First-principles data

With rVV10, we obtain for the neutral Pt vacancy (next to 1 S and 5 Se) in SnPt3S3Se5 (Pm) (supercell size: 24 atoms, reference: pure elements) an E_form of 3.04 eV. Calculations on a two-dimensional (2D) nanosheet of ZrVTe4 (P2/m) (1 ML) with HSE06+D3(BJ) yield a largest single-site spin moment (m_max) of 1.938 μB.